| crystal | space group | case | theory | remark | result |
|---|---|---|---|---|---|
| orthorhombic CGe | Pmm2 | - | r2SCAN | doubtful | density of states within about 0.2 eV of the Fermi energy 0.073 states/eV per atom |
| trigonal In2GaAs2Sb | P3m1 | +0.8% uniaxial strain parallel to [0001] | PBEsol | - | density of states within about 0.2 eV of the Fermi energy 0.071 states/eV per atom; E_strained − E_unstrained 0.510 meV per atom; uniaxial stress σ (positive in tension) 0.713 GPa |